First-principles data

Sc₂ZnO₄ in R3m; rigid-ion Morse (force field); volume 12.4 Å³/atom
AgZnInSe3 in Cm, on the lattice of AgCdInSe3; evGW0@r²SCAN; calculated band gap 0.63 eV